First-principles data

(010) monoclinic O4RhSb surface (P2_1/c, #14), 9.2 Å thin film by MS-PBEl => computed smallest valence-to-conduction band gap at the same k-point 0.776 eV
rhombohedral Cu4MgSc2Y (R-3m, #166), point defect Ag(Cu) (11-fold site), on 1 of 16 sublattice sites by DFT-PBEsol => density of states N(E) averaged over approximately EF ± 0.4 eV 0.672 states/eV per atom
Nb3W2Mo4 (P-3m1) by DFT-r2SCAN => average volume per atom 16.4 A^3/atom
Ca2Rh2Sb (C2/c), (100) surface, 9.6 Å film by DFT-PBEsol => γ_surf 1.22 J m⁻²
monoclinic FeMg8Pd8Pt11 (Cm, #8) by PBEsol+DMFT => largest long-lived d-shell local moment in the paramagnetic state 2.795 μ_B, largest instantaneous d-electron local moment 2.925 μ_B
orthorhombic ordered AlP0.8Sb0.2 (Imm2, #44) by MACE-MPA-0 (machine-learned potential) => formation enthalpy -0.51 eV per atom
AlMn2Mo, (110) surface slab, ca. 8 Å thick by DFT-r2SCAN (remark: doubtful) => work function 4.69 eV
monoclinic AgCuO4Sc2 (C2/m, #12) by DFT-r2SCAN => mean bond length at the Cu site for 2-fold coordination 1.862 Å, mean bond length at the Ag site for 2-fold coordination 2.035 Å
AuHf2Pd2, (001) surface slab, ~10 Å thick, indexed on the ordered crystal's axes, outermost Au replaced by Ag by DFT-HSE06 => work function 4.17 eV
tetragonal Ca3Cu2 (P4/mbm, #127), point defect Sc(Ca) (6-fold site), on 1 of 18 sublattice sites by rev-vdW-DF2 (remark: doubtful: it includes the strain energy of another functional's geometry) => substitution energy E_sub 0.31 eV
A15 IrMo3, point defect Li(Ir), on 1 of 8 sublattice sites by r2SCAN+SOC => density of states N(E) averaged over approximately EF ± 0.4 eV 0.957 states/eV per atom
TlBiSSe (R3m), Pt substituting for Tl, 1 in 7 by DFT-PBEsol => substitution energy E_sub 1.79 eV
(010) orthorhombic IrNi5 surface (Amm2, #38), 3.8 Å thin film by DFT (LDA) (remark: doubtful: it includes the strain energy of another functional's geometry) => γ_surf 3.43 J m⁻²
cubic Cl6FeFr2Na (Fm-3m, #225) by DFT-r2SCAN (remark: doubtful) => conduction-band effective mass 4.05 m₀
Mn2IrCo2NiGa2 (P-4m2) by DFT-r2SCAN => density of states N(E) averaged over approximately EF ± 0.4 eV 0.423 states/eV per atom, DOS spin polarization near EF 30.29 %, highest spin magnetic moment among all atomic sites 3.426 μ_B
tetragonal IrO4Ru (I4_1md, #109) by SevenNet-0 (machine-learned potential) => lowest optical phonon frequency at Γ (imaginary shown as negative) 104.1 cm⁻¹
orthorhombic HfNbO8Ti2 (Pmm2, #25), point defect P(O) (site 8 of 8), on 1 of 16 sublattice sites by DFT-PBEsol => substitution energy E_sub 5.58 eV
rhombohedral AsGaIn4Sb4 (R3m, #160) by PET-OMAD-S (machine-learned potential) (remark: without LO-TO splitting) => highest-frequency Γ mode without LO–TO splitting 206 cm⁻¹
cubic Ba3SiO5 (tribarium silicate) (P-43m, #215) by SevenNet-0+D3(BJ) (machine-learned potential) => Voigt–Reuss–Hill shear modulus 30.39 GPa, Young's modulus (Voigt–Reuss–Hill average) 80.53 GPa, elastic stiffness c11 103.5 GPa, elastic stiffness c12 63.31 GPa, elastic stiffness c44 40.09 GPa, ν_VRH 0.325
tetragonal P2Ru4Y (P4_2/mnm, #136) by vdW-DF2 (remark: doubtful: it includes the strain energy of another functional's geometry) => formation enthalpy -0.46 eV per atom
(11-20) rhombohedral CoGe2PdSi2 surface (R3m, #160), 5.9 Å thin film by DFT-r2SCAN => density of states N(E) averaged over approximately EF ± 0.2 eV 0.488 states/eV per atom
monoclinic BiBrMnS2 (C2/m, #12) by r2SCAN+rVV10 (remark: not the ground state) => computed E_gap 1.43 eV
(010) monoclinic Cs4O4Pt surface (C2/m, #12), 9.9 Å thin film by DFT-r2SCAN (remark: doubtful: the gap is so narrow that the bands may be crossed or inverted) => computed smallest valence-to-conduction band gap at the same k-point 0.043 eV
Mo2Ta3W, (100) surface slab, ~9 Å thick, indexed on the ordered crystal's axes, outermost Mo replaced by Ru by DFT-HSE06 (remark: doubtful) => density of states N(E) averaged over approximately EF ± 0.2 eV 0.623 states/eV per atom